DFT results

With AFQMC on cohesion (with the RPA's size correction), we obtain for rhombohedral CaSnO3 (R-3, no. 148) a cohesive energy from auxiliary-field quantum Monte Carlo of 5.215 eV/atom and a relative correlation contribution to the cohesive energy of 39 %.